Relaxed structures from a DFT study of F on O's site next to Ti on Hf's site in HfZrO4 (Pc); polar orthorhombic phase, Hf and Zr in alternate (001) planes, on the O site with 2 Hf and 1 Zr at a mean 2.11 Å

They can include metastable forms, forms that only their symmetry keeps from distorting, and reference structures, such as a clean host or a free molecule. Many lattices were held, and may come from another functional. Learned potentials proposed many of the starting structures, and made any amorphous part.

A supercell with the defect (1 F, 23 Hf, 95 O, 1 Ti and 24 Zr atoms, charge -1, net moment 2 μB), relaxed in HSE06:
144
Lattice="-5.2731 -10.1022 5.0861 -5.25 5.0511 -10.1482 5.2808 -5.0511 -10.1641" pbc="T T T"
Zr -0.135 -1.194 -17.763
O -1.349 -4.842 -16.485
O -1.407 0.17 -16.49
O -0.68 -2.188 -15.942
Hf -2.445 -6.206 -15.227
Hf 0.205 -3.878 -15.229
Hf -2.442 -1.203 -15.228
O -1.181 -4.877 -13.971
O -3.814 -0.185 -13.971
O -1.175 0.19 -13.962
O -3.8 -5.329 -13.881
O -4.561 -7.952 -13.393
O -1.893 -7.254 -13.416
O 0.723 -2.872 -13.424
O -1.901 -2.183 -13.433
O -4.513 -2.87 -13.322
Zr -2.784 -8.912 -12.684
Zr -5.41 -6.204 -12.701
Zr -0.148 -6.231 -12.682
Zr -2.8 -3.87 -12.686
Zr 2.502 -3.854 -12.689
Zr -0.141 -1.179 -12.697
Zr -2.775 1.176 -12.688
O -4.037 -10.282 -11.403
O -1.4 -9.924 -11.416
O -4.037 -5.237 -11.366
O 1.235 -5.226 -11.416
O -1.399 -4.869 -11.41
O 3.867 -4.879 -11.421
O -4.03 -0.186 -11.406
O -1.405 0.184 -11.411
O -3.332 -7.91 -10.853
O -5.98 -7.253 -10.864
O -0.711 -7.237 -10.863
O 1.924 -2.841 -10.888
O -0.706 -2.183 -10.875
O -3.342 2.193 -10.873
O -3.324 -2.867 -10.824
O -5.973 -2.189 -10.847
Hf 0.191 -8.926 -10.163
Hf 2.838 -6.237 -10.153
Hf 0.202 -3.853 -10.174
Hf -2.437 -11.28 -10.145
Hf -5.077 -8.921 -10.144
Hf -2.447 -6.222 -10.142
Hf -5.069 -3.868 -10.128
Hf -2.442 -1.176 -10.146
Hf -5.078 1.169 -10.141
O -3.819 -10.289 -8.885
O -1.188 -9.91 -8.904
O -3.807 -5.227 -8.856
O 1.445 -5.226 -8.9
O -6.444 -4.876 -8.87
O -1.177 -4.852 -8.901
O 4.078 -4.885 -8.899
O -3.819 -0.182 -8.884
O -6.449 0.169 -8.884
O -1.187 0.184 -8.892
O -1.91 -12.289 -8.368
O 0.709 -7.886 -8.392
O 3.36 -7.242 -8.373
O 0.708 -2.875 -8.354
O -4.55 -7.918 -8.346
O -7.188 -7.231 -8.332
O -1.903 -7.215 -8.318
O -4.555 -2.872 -8.317
O -7.189 -2.177 -8.333
O -1.922 -2.172 -8.337
O -4.548 2.171 -8.344
Zr -0.115 -6.188 -7.689
Zr -0.134 -11.246 -7.575
Zr -2.765 -8.932 -7.613
Zr 2.447 -8.907 -7.565
Zr -5.413 -6.241 -7.599
Zr -8.051 -3.855 -7.579
Zr -2.782 -3.855 -7.589
Zr 2.492 -3.857 -7.608
Zr -5.42 -1.17 -7.601
Zr -0.141 -1.182 -7.614
Zr -2.777 1.179 -7.606
O 1.341 -10.396 -6.361
O -1.443 -9.97 -6.379
O -4.054 -10.261 -6.334
O -9.31 -5.243 -6.316
O -4.063 -5.222 -6.308
O 1.186 -5.223 -6.346
O -6.678 -4.876 -6.321
O -1.425 -4.933 -6.337
O -4.021 -0.191 -6.327
O -1.394 0.18 -6.334
O 1.927 -7.855 -5.868
O -0.711 -12.315 -5.794
O -3.314 -7.894 -5.792
O -5.976 -7.25 -5.788
F -0.718 -7.242 -5.811
O -3.344 -2.863 -5.774
O 1.915 -2.854 -5.797
O -5.986 -2.189 -5.796
O -0.726 -2.216 -5.81
O -3.343 2.194 -5.799
O -8.59 -2.9 -5.739
Hf 0.189 -13.975 -5.057
Hf -2.425 -11.253 -5.068
Hf -5.08 -8.928 -5.068
Hf -7.717 -6.231 -5.062
Hf -5.106 -3.852 -5.057
Hf 0.18 -3.877 -5.069
Hf -2.442 -1.17 -5.069
Ti 0.265 -9.022 -4.986
Hf -2.522 -6.191 -5.033
O -3.854 -10.293 -3.813
O -1.271 -9.944 -3.772
O -9.091 -5.251 -3.794
O -3.837 -5.219 -3.8
O -6.459 -4.883 -3.803
O -1.2 -4.88 -3.824
O -3.818 -0.175 -3.807
O -1.183 0.173 -3.815
O -1.922 -12.31 -3.279
O -4.545 -7.912 -3.283
O -7.189 -7.239 -3.265
O -1.925 -7.225 -3.291
O -4.559 -2.867 -3.264
O 0.704 -2.873 -3.278
O -1.922 -2.18 -3.276
Zr -2.77 -8.937 -2.549
Zr -0.151 -6.264 -2.527
Zr -5.428 -6.244 -2.52
Zr -2.78 -3.854 -2.522
Zr -0.148 -1.18 -2.532
O -4.038 -10.284 -1.251
O -4.048 -5.231 -1.26
O -1.419 -4.866 -1.254
O -1.407 -9.912 -1.235
O -3.351 -7.899 -0.713
O -5.987 -7.253 -0.722
O -3.358 -2.848 -0.736
O -0.724 -2.208 -0.73
Hf -2.445 -11.277 0.014
Hf -5.069 -8.913 0.023
Hf -2.461 -6.219 0.019
O -3.827 -10.276 1.277
O -3.852 -5.204 1.256
O -4.565 -7.913 1.825
